DFT results

[ωB97X-D3(BJ)] gaseous TaF5(SMe2)⁻, doublet, anion of: (dimethyl sulfide)pentafluorotantalum: Hirshfeld charge on the Ta atom = 0.51 e, least positive Hirshfeld charge on one F atom = -0.36 e, most positive Hirshfeld charge on one F atom = -0.28 e, Hirshfeld charge on the dimethyl sulfide ligand = 0.11 e, Hirshfeld spin population on the Ta atom = 0.72, lowest Hirshfeld spin population on one F atom = 0.00
[r2SCAN + T-matrix and Boltzmann transport] magnesium monoxide (MgO), phosphorus substitutional on magnesium (P_Mg), charge +1, no free-carrier scattering, 1e20 defects/cm³ (remark: this method missed its lab check on dopants that give free carriers; the defect's scattering is probably a little low): mean phonon-defect scattering rate (2 THz) = 0.74 ns⁻¹, mean phonon-defect scattering rate (3 THz) = 3.8 ns⁻¹, mean phonon-defect scattering rate (4 THz) = 13 ns⁻¹, mean phonon-defect scattering rate (6 THz) = 120 ns⁻¹, mean phonon-defect scattering rate (8 THz) = 150 ns⁻¹, mean phonon-defect scattering rate (12 THz) = 180 ns⁻¹
[r2SCAN+rVV10] iPrOH adsorbed on amorphous HfO2 with 6.7 OH per nm², coverage 0.84 per nm², intact (remark: one small patch, and a learned potential made the glass): deformation energy of the surface = 0.18 eV, deformation energy of the adsorbate = 0.03 eV, interaction energy of the deformed adsorbate and surface = -1.46 eV, nonlocal dispersion term of the adsorption energy = -0.45 eV
[transition-state theory on optB88-vdW//r2SCAN+rVV10 (no better than guessing on published processes)] bare W(110) versus amorphous SiO2 with 4.1 OH per nm², initial uptake of Hf(NO3)4 after the inhibitor acetic acid (100 Pa; a layer with a one-molecule gap in each cell wherever it stays), precursor at 10 Pa (remark: r2SCAN+rVV10 missed its lab check on sticking probabilities; first steps on ideal surfaces, not a film's selectivity; one patch of a glass that a learned potential made; the slab has a lower form; this approach missed its lab check on selectivity; uptake on W(110) is rough): log10 of the uptake rate on W(110) over that on SiO2 (150 °C) = 0.0
[transition-state theory on optB88-vdW//r2SCAN+rVV10 (no better than guessing on published processes)] bare Cu(111) surface relative to amorphous SiO2 with 4.1 OH nm⁻², initial uptake of tetrakis(dimethylamido)titanium with no inhibitor, precursor at 10 Pa (remark: r2SCAN+rVV10 missed its lab check on sticking probabilities; first steps on ideal surfaces, not a film's selectivity; one patch of a glass that a learned potential made; the slab has a lower form; this approach missed its lab check on selectivity; uptake on Cu(111) may be too high; uptake on SiO2 may be too high): log10 of the uptake rate on Cu(111) over that on SiO2 (150 °C) = -4.4, log10 of the uptake rate on Cu(111) over that on SiO2 (250 °C) = -5.1, log10 of the uptake rate on Cu(111) over that on SiO2 (350 °C) = -5.6
[ωB97X-D3(BJ)] gaseous BEtCl2⁺, doublet, cation of: dichloro(ethyl)borane: Hirshfeld charge on the B atom = 0.26 e, Hirshfeld charge on the ethyl ligand = 0.43 e, Hirshfeld charge on each Cl atom = 0.15 e, Hirshfeld spin population on the B atom = 0.18, Hirshfeld spin population on the ethyl ligand = 0.58, Hirshfeld spin population on each Cl atom = 0.12
[r2SCAN+rVV10] α-cristobalite SiO2(101) with 4.9 single silanols per nm², surface O atom (bonded to Si, and to Si of the adsorbate; 0.4 Å below the adsorbate-free surface's top heavy atom) beside the adsorbed product of the step O-H* + SiMe3Cl → O-SiMe2Cl* + CH4, coverage 0.61 per nm² (remark: the product may have lower forms): bond length O-Si = 1.61 Å, bond length O-Si (to the adsorbate) = 1.63 Å
[HSE06 on r2SCAN geometries] amorphous mixed oxide of indium, gallium and zinc in the atomic proportions 2:1:2, In atom (bonded to 5 O; 3.84 Å from the defect) at an O vacancy holding two H (charge +2; as one H on metal and a hydroxyl; the missing O was bonded to 2 In and 2 Zn; nearest metals In at 2.2 Å, In at 2.6 Å, Zn at 2.7 Å, Zn at 3.0 Å and In at 3.8 Å) (remark: such values missed their lab check, which had only other elements; a learned potential made the glass; the structure isn't a minimum in HSE06): quadrupole coupling C_Q of ¹¹⁵In = 124 MHz
[scalar-relativistic CCSD(T)] yttrium–zirconium neutral-atom pair in isolation, lowest electronic state found, relative to the separate atoms (remark: not checked against measurements): interaction energy (0.3 Å apart) = 9669.1 eV, interaction energy (0.5 Å apart) = 2357.4 eV, interaction energy (0.6 Å apart) = 1291.1 eV, interaction energy (0.7 Å apart) = 774.9 eV, interaction energy (0.8 Å apart) = 489.5 eV, interaction energy (0.9 Å apart) = 314.8 eV
[HSE06] fluorine atom replacing selenium in a free-standing InSe monolayer: most stable charge with Fermi level in mid gap = 1 e, highest stable charge = 1 e, lowest stable charge = -1 e
[RPBE] Re at the Σ3 (111)[1-10] symmetric tilt grain boundary in bcc Mo, one solute atom per 0.69 nm² (remark: the same calculation in r2SCAN missed its lab check): segregation energy from a substitutional site in bulk Mo (negative if bound) (most stable site) = -0.46 eV
[ωB97M-V//PBE0-D3(BJ)] the gas-phase reaction NbF4(NMe2) → NbF4 + NMe2 (remark: not checked against measurements): bond dissociation enthalpy at 298 K = 290.5 kJ/mol, Gibbs energy of reaction at 298 K and 1 bar = 236 kJ/mol, Gibbs energy of reaction at 500 K and 1 bar = 198 kJ/mol, Gibbs energy of reaction at 700 K and 1 bar = 161 kJ/mol
[vdW-DF2] ZrCp(NMe2)3 adsorbed on bare CoSi2(111), ending in a Si-Co-Si trilayer, coverage 0.91 per nm², intact (remark: not checked against measurements): adsorption energy (negative if bound) = -0.42 eV
[r2SCAN] amorphous Ga-Zn-O with Ga:Zn = 1:2, O atom (bonded to 1 Ga and 3 Zn; 3.66 Å from the defect) at an O vacancy holding one H (charge -1; as H on metal; the missing O was bonded to 4 Zn; nearest metals Zn at 1.6 Å, Zn at 1.8 Å, Zn at 1.9 Å, Zn at 2.1 Å and Zn at 2.9 Å) (remark: not checked against measurements; a learned potential made the glass; it may ionize in a larger cell; metals trap two of the electrons, and in HSE06 such forms are almost never as stable as charge +1; without the cell's charged background, about 0.2 eV higher per unit of positive charge; with the core hole its sign may differ): initial-state O 1s binding-energy shift (relative to its element's mean in the defect-free film) = 0.37 eV, initial-state O 1s binding-energy shift (relative to the same atom without the defect) = -0.09 eV
[ωB97X-D3(BJ)] the gas-phase protolysis Rh(cod)Cp + HCl → Rh(cod)Cl + CpH, cod: 1,5-cyclooctadiene: reaction entropy at 298 K and 1 bar = 41.9 J/(mol K), zero-point contribution to the reaction enthalpy = 8.0 kJ/mol
[HSE06] Er-substituted m-phase HfO2 (P21/c) with an Er cation fraction of 12.5% and a compensating O-vacancy fraction of 3.12%, stress-free, one quasi-random Hf28Er4O62 cell (remark: not checked against measurements): shortest edge of the pseudocubic cell = 5.171 Å, middle edge of the pseudocubic cell = 5.197 Å, longest edge of the pseudocubic cell = 5.326 Å